{"compound": "Si2SSe3", "space_group": "C2", "method": "WC", "remark": "doubtful: it includes the strain energy of another functional's geometry", "formation enthalpy [eV atom⁻¹]": -0.47}